First-principles data

1. reconstructed amorphous HfO$_{2}$ with F, recoil ejection of O from the surface, one trajectory with 13.32 eV imparted along the outward normal to O lying 2.49 Å below the uppermost atom and held to the surface by 2 O-Hf bonds, 1.19 nm² surface cell at 0 K: r2SCAN molecular dynamics (remark: a learned potential made the glass) sphere-integrated magnetic moment on the O after 4.33 fs 0.00 Bohr magnetons, sphere-integrated magnetic moment on the O after 9.06 fs 0.00 Bohr magnetons, sphere-integrated magnetic moment on the O after 13.57 fs 0.49 Bohr magnetons, sphere-integrated magnetic moment on the O after 20.06 fs 0.74 Bohr magnetons, sphere-integrated magnetic moment on the O after 27.84 fs 1.08 Bohr magnetons, sphere-integrated magnetic moment on the O after 35.35 fs 1.23 Bohr magnetons